Calculated properties

## Mg2CdHg4S7 in R3m, biaxial ε_∥ = +0.5%, (0001) plane
HSE06 results
volume: 25.1 Å³/atom